First-principles data

crystal; case; theory; remark; result
TiO2-terminated tetragonal SrTiO3 (001), bare before modification, with 7.4 O/nm² substituted by 2 F each; reaction O(surface) + F2(g) → 2 F(surface) + 1/2 O2(g), A = 1.21 nm² per surface cell; RPBE//r2SCAN+rVV10; "not checked against measurements; a rebuilt layer, which a real surface needn't reach; the slab may be too thin"; mean ΔE_rxn from zero up to this coverage -4.94 eV
originally unterminated anatase TiO2(001) in which 5.5 oxygen atoms per nm² have each been exchanged for 2 fluorine; reaction O(surface) + 2 HF(g) → 2 F(surface) + H2O(g), A = 1.28 nm² per surface cell; rev-vdW-DF2//r2SCAN+rVV10; "not checked against measurements; the starting surface has a lower form"; "mean ΔE_rxn from zero up to this coverage -1.79 eV; average reaction energy from 3.1 per nm² to this coverage -1.22 eV"
initially clean (10-10) surface of GaN after 6.1 N per nm² have each been replaced by 3 F; reaction N(surface) + 3 HF(g) → 3 F(surface) + NH3(g), A = 0.99 nm² per surface cell; RPBE//r2SCAN+rVV10; "not checked against measurements; a rebuilt layer, which a real surface needn't reach"; "mean ΔE_rxn from zero up to this coverage -2.40 eV; average reaction energy from 4.1 per nm² to this coverage -1.53 eV"
initially unpassivated ruthenium (10-10) surface with chlorine adsorbed to an areal density of 8.7 atoms/nm²; reaction Cl(g) → Cl(surface), A = 0.92 nm² per surface cell; rev-vdW-DF2//r2SCAN+rVV10; "r2SCAN+rVV10 missed its lab check; r2SCAN+rVV10's magnetism here may be an artefact"; mean ΔE_rxn from zero up to this coverage -3.78 eV
initially bare (110) surface of rutile SnO2 after exchanging 3.1 oxygen atoms per square nanometer for 2 fluorine atoms apiece; reaction O(surface) + 2 HF(g) → 2 F(surface) + H2O(g), A = 1.29 nm² per surface cell; HSE06//r2SCAN+rVV10; "not checked against measurements; sensitive to the slab's thickness"; "mean ΔE_rxn from zero up to this coverage -1.74 eV; average reaction energy from 2.3 per nm² to this coverage -1.35 eV"
initially bare Rh(100), after adsorbing 27.9 H per nm²; reaction H(g) → H(surface), 1.15 nm² cell; r2SCAN+rVV10; "this method missed its lab check; its electronic state is in doubt; r2SCAN+rVV10's magnetism here may be an artefact"; mean ΔE_rxn from zero up to this coverage -2.81 eV
initially bare GaAs(110), after adsorbing 2.2 O per nm²; reaction O(g) → O(surface), 1.35 nm² cell; HSE06//r2SCAN+rVV10; "r2SCAN+rVV10 missed its lab check on metals; a rebuilt layer, which a real surface needn't reach"; mean ΔE_rxn from zero up to this coverage -5.07 eV
initially unpassivated molybdenum (211) surface with nitrogen adsorbed to an areal density of 6.2 atoms/nm²; reaction N(g) → N(surface), A = 0.97 nm² per surface cell; r2SCAN+rVV10; "this method missed its lab check; r2SCAN+rVV10's magnetism here may be an artefact"; mean ΔE_rxn from zero up to this coverage -6.49 eV
initially unpassivated niobium (110) surface with oxygen adsorbed to an areal density of 3.3 atoms/nm²; reaction H2O(g) → O(surface) + H2(g), A = 0.92 nm² per surface cell; rev-vdW-DF2//r2SCAN+rVV10; r2SCAN+rVV10 missed its lab check; mean ΔE_rxn from zero up to this coverage -2.56 eV
restructured amorphous Si3N4 surface with F and NH, at a HF coverage of 5.2 nm⁻²; reaction HF(g) → HF(surface, split or whole), A = 1.16 nm² per surface cell; RPBE//r2SCAN+rVV10; "not checked against measurements; a rebuilt layer, which a real surface needn't reach; its edge-sharing tetrahedra may be unusually reactive; one patch of a glass that a learned potential made"; "mean ΔE_rxn from zero up to this coverage -1.49 eV; average reaction energy from 3.4 per nm² to this coverage -0.64 eV"
initially unpassivated silver (111) surface with hydrogen adsorbed to an areal density of 13.9 atoms/nm²; reaction H(g) → H(surface), A = 0.86 nm² per surface cell; rev-vdW-DF2//r2SCAN+rVV10; r2SCAN+rVV10 missed its lab check; mean ΔE_rxn from zero up to this coverage -2.17 eV
initially bare 4H-SiC(11-20), after adsorbing 14.9 S per nm²; reaction H2S(g) → S(surface) + H2(g), 1.07 nm² cell; RPBE//r2SCAN+rVV10; "r2SCAN+rVV10 missed its lab check on metals; a rebuilt layer, which a real surface needn't reach"; mean ΔE_rxn from zero up to this coverage -0.22 eV